1. CaCrO3 [Pnma]: r2SCAN+U and PBEsol+U highest polar longitudinal frequency 676 cm-1
2. orthorhombic Li4GeO4 [Cmcm]: r2SCAN highest polar longitudinal frequency 843 cm-1
3. tetragonal SmBi2O4Br [P4/mmm]: r2SCAN highest polar longitudinal frequency 524 cm-1
4. trigonal La2GeI2 [P-3m1]: r2SCAN and r2SCAN+rVV10 highest polar longitudinal frequency 194 cm-1
5. perovskite LaZrO2N: r2SCAN highest polar longitudinal frequency 710 cm-1
6. durangite (NaAl(AsO4)F): r2SCAN highest polar longitudinal frequency 966 cm-1
7. monoclinic Ca5ZnO6 [C2/m]: r2SCAN highest polar longitudinal frequency 575 cm-1
8. LaTeCl [P4/nmm]: r2SCAN and r2SCAN+rVV10 highest polar longitudinal frequency 247 cm-1
9. rhombohedral Mg3Ni3PdO8 [R-3m]: r2SCAN+U and HSE06 highest polar longitudinal frequency 669 cm-1
10. Nd2Tc2O7 [Fd-3m]: r2SCAN and HSE06 highest polar longitudinal frequency 691 cm-1
11. monoclinic Rb2CO3 [P21/c]: r2SCAN highest polar longitudinal frequency 1493 cm-1
12. Sr2Mn3O8 [C2/m]: r2SCAN+U and HSE06 highest polar longitudinal frequency 718 cm-1
13. stannite Ag2ZnSnS4: r2SCAN highest polar longitudinal frequency 354 cm-1
14. trigonal MnTiTeO6 [P-31c]: r2SCAN+U and HSE06 highest polar longitudinal frequency 753 cm-1
15. CuMnInTe3 [Cm]: r2SCAN+rVV10 and PBEsol+U highest polar longitudinal frequency 209 cm-1
16. monoclinic PbCu2O2 [C2/c]: r2SCAN highest polar longitudinal frequency 626 cm-1
17. monoclinic Ni(SeO3)2 [P21/c]: r2SCAN+U highest polar longitudinal frequency 803 cm-1
18. nickelaustinite (CaNi(AsO4)(OH)): r2SCAN+U and HSE06 highest polar longitudinal frequency 3528 cm-1
19. monoclinic SrGeV2O8 [C2/c]: r2SCAN highest polar longitudinal frequency 1021 cm-1
20. orthorhombic Ca3ZnO4 [Pmn21]: r2SCAN highest polar longitudinal frequency 611 cm-1
21. monoclinic LaTaON2 [P21/c]: r2SCAN highest polar longitudinal frequency 940 cm-1
22. tetragonal SbBO4 [I41/amd]: r2SCAN highest polar longitudinal frequency 1148 cm-1
23. Zn3Ta2O8 [C2/c]: r2SCAN highest polar longitudinal frequency 816 cm-1
24. rhombohedral CH2CoO3 [R-3]: r2SCAN+U+rVV10 and HSE06 highest polar longitudinal frequency 3644 cm-1
25. NiAlF5 [Immm]: r2SCAN+U and HSE06 highest polar longitudinal frequency 865 cm-1
26. triclinic SrCaAs2O7 [P-1]: r2SCAN highest polar longitudinal frequency 954 cm-1
27. cubic perovskite CsHgF3: r2SCAN highest polar longitudinal frequency 412 cm-1
28. tetragonal TaMoO4 [I41md]: r2SCAN+U and HSE06 highest polar longitudinal frequency 819 cm-1
29. triclinic AgMnF6 [P-1]: r2SCAN+U and HSE06 highest polar longitudinal frequency 730 cm-1
30. orthorhombic ordered MgTe0.75S0.25 [Pmm2]: r2SCAN and r2SCAN+rVV10 highest polar longitudinal frequency 356 cm-1
31. monoclinic Ca3(SeO4)(TeO3)2 [P21]: r2SCAN highest polar longitudinal frequency 903 cm-1
32. C5H9N2O8Y [C2221]: r2SCAN and r2SCAN+rVV10 highest polar longitudinal frequency 3481 cm-1